First-principles data

anatase (TiO<sub>2</sub>), defect pair of an aluminum-for-titanium substitution and a nitrogen-for-oxygen substitution (AlTi–NO), charge +1, spin 1/2, about Cs symmetry, nucleus: Ti with 6 O at 1.82 to 2.16 Å, 3.13 Å from the atom with the most spin by r²SCAN on HSE06 geometries -> quadrupole coupling eQVzz/h of ⁴⁷Ti 29.0 MHz, net spin on the atom (in its Voronoi cell) 0.003 electrons